Simulation summary

r2SCAN+rVV10 on rescaled rev-vdW-DF2 geometries gives Ta substituting for one Mo atom in the first layer of the Mo(100) surface (remark: the same calculation in rev-vdW-DF2 missed its lab check on pure metals) a substitution energy (Ta taken from solid Ta, Mo returned to solid Mo) of -0.35 eV and a segregation energy (from the like site 4.6 Å deep, negative if this site is favored) of 0.00 eV.
r2SCAN+rVV10 on rescaled rev-vdW-DF2 geometries gives Sb substituting for one Pd atom in the first layer of the Pd(100) surface (remark: the same calculation in rev-vdW-DF2 missed its lab check on pure metals) a substitution energy (Sb taken from gaseous SbH3 minus 3/2 H2, Pd returned to solid Pd) of -4.13 eV and a segregation energy (from the like site 3.9 Å deep, negative if this site is favored) of -0.61 eV.
rev-vdW-DF2 predicts that S in place of one Ni atom 4.0 Å below the Ni/Si-terminated NiSi(111) surface (axes b < a < c) (remark: this method missed its lab check on pure metals) has a substitution energy (S taken from gaseous H2S minus H2, Ni returned to ferromagnetic solid Ni) of 2.80 eV.
rev-vdW-DF2 gives N in place of one Ti atom 0.6 Å below the Si/Ti-terminated C54-TiSi2(131) surface (axes a < b < c, N relaxes off the site) (remark: this method missed its lab check on pure metals; metastable, as the impurity lies lower away from the site) a substitution energy (N taken from gaseous NH3 minus 3/2 H2, Ti returned to solid Ti) of 2.61 eV and a segregation energy (from the like site 4.6 Å deep, negative if this site is favored) of -1.61 eV.